Calculated properties

formula & space group & theory & result \\
\hline
C$_{11}$H$_{8}$Cl$_{2}$N$_{2}$OS & P$\bar{1}$ & r²SCAN+rVV10 & elastic modulus c$_{24}$ -12.0 GPa; elastic modulus c$_{25}$ -0.1 GPa; elastic modulus c$_{26}$ -1.4 GPa; elastic modulus c$_{34}$ -4.7 GPa; elastic modulus c$_{35}$ 0.2 GPa; elastic modulus c$_{36}$ -0.1 GPa \\
Sr2AuAl & P21/m & r2SCAN & elastic modulus c$_{46}$ 0.9 GPa \\